Task: estimate the BLYP result for MoW₂O₉ (space group Cmmm) (uniaxial [001] strain of +0.75%).
Answer: computed band-gap energy 0.18 eV

Q: What does PET-MAD-S 1.6+D3(BJ) (machine-learned potential) give for GaSe (space group C2/m) (remark: without LO-TO splitting)?
A: The ω_max(Γ) is 312 cm⁻¹.
Measurements on GaSe (ε, P-6m2) find a highest zone-centre phonon of 308 cm⁻¹ (298 K, A1' mode, Raman).